First-principles data

Hf2ScB6 (P-31m), Hf-site W (W_Hf), 1 out of 12 by LDA (remark: doubtful: it includes the strain energy of another functional's geometry) -> energy of substitution 1.34 eV
Y3LaCa4Te8 (R-3m) by r2SCAN -> length of lattice vector a 8.854 Å, lattice parameter c 22.08 Å
beta-NaN3, N-site P (P_N) (4-fold site), 1 out of 39 by AM05 -> theoretical widest DOS gap near the Fermi level E_F 3.008 eV, theoretical HOMO-LUMO energy gap ΔE_HL 3.008 eV
SbSe2 (C2/m), nanosheet, 4 layers thick by LDA -> VBM depth below vacuum 4.80 eV
Ir2TaMg (P4/mmm), neutral Ta monovacancy (V_Ta), 32-atom supercell, referenced to the pure elements by SCAN (remark: doubtful: it includes the strain energy of another functional's geometry) -> E_form 2.70 eV
TiSiC2 (P-4m2) by AM05 -> bulk modulus B_0 190 GPa
double perovskite NiMoBa2O6 by optPBE-vdW (remark: not the ground state) -> theoretical widest DOS gap near the Fermi level E_F 0.864 eV, theoretical HOMO-LUMO energy gap ΔE_HL 0.864 eV
MoTa2HfC3(11-20) (R3m), 4.7 Å thick by r2SCAN -> theoretical band gap E_g 0.00 eV